First-principles data

| Compound | Symmetry | System | Functional | Result | lab value |
|---|---|---|---|---|---|
| Sr2Ni4GaGe | Pmm2 | 1 + 1 superlattice | PET-OMat-S (machine-learned potential) | Hill-averaged shear modulus GH 24.79 GPa; Young's modulus (Voigt–Reuss–Hill average) 64.94 GPa; highest Γ-point phonon frequency of the simulation cell 285.8 cm-1; νH 0.310; polycrystalline longitudinal sound velocity 3.909 km/s; transverse sound velocity vt of the polycrystalline aggregate 2.052 km/s | - |
| AlB2-type NbB2 | P6/mmm | - | PET-OMAD-S (machine-learned potential) | Hill-averaged shear modulus GH 184.2 GPa; Young's modulus (Voigt–Reuss–Hill average) 444.6 GPa; elastic modulus C11 523.3 GPa; elastic modulus C12 99.27 GPa; elastic modulus C13 175.3 GPa; elastic modulus C33 344.8 GPa | Young's modulus 630 GPa |
| PtAuIn3 | P2/m | (1+1) SL | PET-MAD-S 1.6 (machine-learned potential) | Hill-averaged shear modulus GH 20.65 GPa; Young's modulus (Voigt–Reuss–Hill average) 56.84 GPa; νH 0.376; polycrystalline longitudinal sound velocity 3.010 km/s; transverse sound velocity vt of the polycrystalline aggregate 1.341 km/s; ΘD (elastic) 162.5 K | - |
| Mg4Y6AlZn | P2/m | (1+1) SL | SevenNet-l3i5 (machine-learned potential) | Hill-averaged shear modulus GH 17.48 GPa; Young's modulus (Voigt–Reuss–Hill average) 46.66 GPa; νH 0.335; polycrystalline longitudinal sound velocity 4.258 km/s; transverse sound velocity vt of the polycrystalline aggregate 2.122 km/s; ΘD (elastic) 240.0 K | - |